Computed values

GGA-PBEsol run on polar orthorhombic (Pca21) Hf0.25Zr0.75O2 with Sc on 12.5% of the cation sites and compensating vacancies on 3.12% of the O sites, stress-free, one quasi-random Zr21Hf7Sc4O62 cell, uniform polarization reversal with the polar and spacer layers swapping roles (remark: not checked against measurements) finished: switching barrier = 31.1 meV per formula unit, energy of the reversed state relative to the start, with the dopants left in place = 27.5 meV per formula unit, spontaneous polarization (half the charge switched along c) = 40.0 μC/cm²
GGA-PBEsol run on polar orthorhombic (Pca21) HfO2 with La on 6.25% of the cation sites and compensating vacancies on 1.56% of the O sites, (111) film at 0% biaxial strain, one quasi-random Hf30La2O63 cell, uniform polarization reversal with oxygen crossing the cation planes, through Pbcm (remark: not checked against measurements) finished: switching barrier = 153.0 meV per formula unit, energy of the reversed state relative to the start, with the dopants left in place = 5.2 meV per formula unit, spontaneous polarization (half the charge switched along c) = 66.5 μC/cm²
r²SCAN+rVV10 run on o-ZrO2 (Pca2₁, polar) with 3.12% of O sites vacant and uncompensated, (111) film, 0% biaxial strain, Zr32O62 supercell, uniform polarization reversal via the tetragonal phase (remark: not checked against measurements) finished: switching barrier = 44.8 meV per formula unit, energy of the reversed state relative to the start, with the dopants left in place = 0.1 meV per formula unit, spontaneous polarization (half the charge switched along c) = 55.8 μC/cm², spontaneous polarization (normal to the film) = 32.6 μC/cm²
r²SCAN+rVV10 run on wurtzite ZnO alloyed with Mn at 8.33% of the cation sites, zero external stress, single Zn44Mn4O48 SQS cell, lowest-lying free (unconstrained) switching path found, 48-f.u. cell (remark: not checked against measurements; a structure has almost no gap, so the k-mesh may be too coarse) finished: switching barrier = 65.3 meV per formula unit
r2SCAN meta-GGA run on N,H-codoped polar orthorhombic HfO2 (Pca2_1) with N on 1.56% and H on 1.56% of the anion sites, no applied stress, Hf32O62NH supercell, polarization reversed uniformly by way of the tetragonal phase (remark: not checked against measurements) finished: switching barrier = 81.3 meV per formula unit, energy of the reversed state relative to the start, with the dopants left in place = 3.1 meV per formula unit, spontaneous polarization (half the charge switched along c) = 51.0 μC/cm²
DFT-LDA run on oxygen-doped wurtzite Al0.75Sc0.25N (6.25% of the anion sites) with 2.08% compensating cation vacancies, (0001) film, in-plane biaxial strain -2%, a single quasi-random Al35Sc12N45O3 configuration, best (lowest) unconstrained path found for reversing P in 48 f.u. (remark: not checked against measurements) finished: switching barrier = 76.6 meV per formula unit
r²SCAN+rVV10 run on (Na, Sc)-codoped w-ZnO with Na on 8.33% and Sc on 8.33% of cation sites, zero stress, single Zn40Na4Sc4O48 SQS, homogeneous polarization switching via the nonpolar h-BN-like phase (remark: not checked against measurements) finished: switching barrier = 48.7 meV per formula unit, energy of the reversed state relative to the start, with the dopants left in place = 8.9 meV per formula unit, spontaneous polarization (half the charge switched along c) = 75.7 μC/cm²
GGA-PBEsol run on Zn/W co-substituted Pca2₁ ZrO2 (Zn on 3.12% of cation sites, W on 3.12% of cation sites), zero external stress, single Zr30ZnWO64 SQS cell, lowest-lying free (unconstrained) switching path found, 32-f.u. cell (remark: not checked against measurements) finished: switching barrier = 19.8 meV per formula unit
r²SCAN+rVV10 run on (Mg, Sn)-codoped w-AlN with Mg on 25% and Sn on 25% of cation sites, zero stress, single Al24Mg12Sn12N48 SQS, homogeneous polarization switching via the nonpolar h-BN-like phase (remark: not checked against measurements) finished: switching barrier = 203.0 meV per formula unit, energy of the reversed state relative to the start, with the dopants left in place = 0.7 meV per formula unit, spontaneous polarization (half the charge switched along c) = 121.3 μC/cm²
r2SCAN meta-GGA run on polar orthorhombic (Pca21) ZrO2 with Mg on 6.25% of the cation sites and Mo on 6.25% of the cation sites, stress-free, one quasi-random Zr28Mg2Mo2O64 cell, uniform polarization reversal through the tetragonal structure (remark: not checked against measurements) finished: switching barrier = 19.0 meV per formula unit, energy of the reversed state relative to the start, with the dopants left in place = -0.4 meV per formula unit, spontaneous polarization (half the charge switched along c) = 49.3 μC/cm²
GGA-PBEsol run on wurtzite GaN with Be on 8.33% of the cation sites and Ti on 8.33% of the cation sites, stress-free, one quasi-random Ga40Be4Ti4N48 cell, uniform polarization reversal through the layered hexagonal structure (remark: not checked against measurements) finished: switching barrier = 353.3 meV per formula unit, energy of the reversed state relative to the start, with the dopants left in place = -1.9 meV per formula unit, spontaneous polarization (half the charge switched along c) = 134.1 μC/cm²
r2SCAN meta-GGA run on wurtzite GaN with Mg on 8.33% of the cation sites and Zr on 8.33% of the cation sites, (0001) film at -2% biaxial strain, one quasi-random Ga40Mg4Zr4N48 cell, lowest unconstrained path found for polarization reversal in 48 formula units (remark: not checked against measurements) finished: switching barrier = 104.9 meV per formula unit
DFT-LDA run on Y/V co-substituted Pca2₁ Hf0.5Zr0.5O2 (Y on 9.38% of cation sites, V on 9.38% of cation sites), zero pressure, single Hf13Zr13Y3V3O64 SQS realization, uniform (no nucleation or domain walls) switching through the tetragonal phase (remark: not checked against measurements; the polar phase is strongly distorted) finished: switching barrier = 25.1 meV per formula unit, energy of the reversed state relative to the start, with the dopants left in place = 10.1 meV per formula unit, spontaneous polarization (half the charge switched along c) = 45.1 μC/cm²
DFT-LDA run on (Sr, Ti)-codoped w-AlN with Sr on 4.17% and Ti on 4.17% of cation sites, zero external stress, single Al44Sr2Ti2N48 SQS cell, lowest-lying free (unconstrained) switching path found, 48-f.u. cell (remark: not checked against measurements) finished: switching barrier = 81.9 meV per formula unit
r²SCAN+rVV10 run on polar orthorhombic (Pca21) Hf0.5Zr0.5O2 with Ba on 6.25% of the cation sites and W on 6.25% of the cation sites, stress-free, one quasi-random Hf14Zr14Ba2W2O64 cell, lowest unconstrained path found for polarization reversal in 32 formula units (remark: not checked against measurements) finished: switching barrier = 3.1 meV per formula unit
r²SCAN+rVV10 run on Al/Ta co-substituted Pca2₁ HfO2 (Al on 6.25% of cation sites, Ta on 6.25% of cation sites), (001) film, in-plane biaxial strain 0%, a single quasi-random Hf28Al2Ta2O64 configuration, best (lowest) unconstrained path found for reversing P in 32 f.u. (remark: not checked against measurements) finished: switching barrier = 45.2 meV per formula unit
GGA-PBEsol run on wurtzite AlN with Mg on 16.7% of the cation sites and Si on 16.7% of the cation sites, (0001) film at -2% biaxial strain, one quasi-random Al32Mg8Si8N48 cell, lowest unconstrained path found for polarization reversal in 48 formula units (remark: not checked against measurements) finished: switching barrier = 87.5 meV per formula unit
HSE06 on r²SCAN+rVV10 geometries run on (Ca, Ti)-codoped w-GaN with Ca on 16.7% and Ti on 16.7% of cation sites, ε = +2% (biaxial), (0001) film, Ga32Ca8Ti8N48 SQS supercell, collective wurtzite-to-wurtzite inversion via the layered-hexagonal geometry (remark: not checked against measurements) finished: switching barrier = 300.8 meV per formula unit
HSE06 on r²SCAN+rVV10 geometries run on wurtzite-type ZnO containing Ga at 8.33% of cation sites and charge-balancing cation vacancies at 4.17% of cation sites, zero external stress, single Zn42Ga4O48 SQS cell, lowest-lying free (unconstrained) switching path found, 48-f.u. cell (remark: not checked against measurements) finished: switching barrier = 40.7 meV per formula unit
r2SCAN meta-GGA run on HfO2:Sc (Pca2₁, 6.25% cation-site substitution, 1.56% of O sites vacant for charge balance), (111)-oriented film at +2% epitaxial strain, biaxial, one Hf30Sc2O63 special quasirandom structure, uniform switching through the Pbcm phase, oxygen ions passing through the cation planes (remark: not checked against measurements) finished: switching barrier = 186.6 meV per formula unit, energy of the reversed state relative to the start, with the dopants left in place = -3.4 meV per formula unit, spontaneous polarization (half the charge switched along c) = 71.9 μC/cm²
HSE06 on r²SCAN+rVV10 geometries run on Mg/W co-substituted Pca2₁ ZrO2 (Mg on 3.12% of cation sites, W on 3.12% of cation sites), zero stress, single Zr30MgWO64 SQS cell, homogeneous polarization switching with polar and spacer layers interchanged (remark: not checked against measurements; the band's highest image may be no saddle; may be too low, as this method's own top may lie elsewhere; another path to the same state is lower) finished: switching barrier = 20.6 meV per formula unit
r2SCAN meta-GGA run on wurtzite GaN with Ca on 16.7% of the cation sites and Si on 16.7% of the cation sites, (0001) film at +2% biaxial strain, one quasi-random Ga32Ca8Si8N48 cell, uniform polarization reversal through the layered hexagonal structure (remark: not checked against measurements) finished: switching barrier = 432.4 meV per formula unit, energy of the reversed state relative to the start, with the dopants left in place = 2.7 meV per formula unit, spontaneous polarization (half the charge switched along c) = 119.4 μC/cm²
r²SCAN+rVV10 run on Sr/Ta co-substituted Pca2₁ ZrO2 (Sr on 3.12% of cation sites, Ta on 6.25% of cation sites), zero stress, single Zr29Ta2SrO64 SQS cell, homogeneous polarization switching with polar and spacer layers interchanged (remark: not checked against measurements) finished: switching barrier = 38.4 meV per formula unit, energy of the reversed state relative to the start, with the dopants left in place = 0.2 meV per formula unit, spontaneous polarization (half the charge switched along c) = 53.5 μC/cm²
r2SCAN meta-GGA run on Sc/H co-substituted polar orthorhombic ZrO2, Sc at 6.25% of the cation sublattice and H at 3.12% of the anion sublattice, zero external stress, single Zr30Sc2O62H2 SQS cell, concerted ferroelectric switching by O migration across the cation layers via Pbcm (remark: not checked against measurements) finished: switching barrier = 134.8 meV per formula unit, energy of the reversed state relative to the start, with the dopants left in place = 0.0 meV per formula unit, spontaneous polarization (half the charge switched along c) = 66.5 μC/cm²